When CaIn2S4 [Imma] is calculated with DFT-r2SCAN, the mean Ca Bader volume is 12.7 Å^3, the mean In Bader volume is 17.7 Å^3 and the mean S Bader volume is 30.4 Å^3.